Calculated properties

Task: estimate the result of a mean-field microkinetic model on r²SCAN+rVV10//rev-vdW-DF2 (worse than guessing on published processes) for thermal ALD of W on W(110) from WBr5, then AlH3(N(CH3)3) (doses: 10 Pa for 2 s then 100 Pa for 10 s, with 5 s purges) (remark: this model missed its lab check; saturation is unsure, as dense layers rebuild the surface; self-limited growth; the outcome rests on a by-product's vapour pressure, which is very unsure).
Answer: net W atom uptake per ALD cycle at 100 °C 0.16 atoms/nm²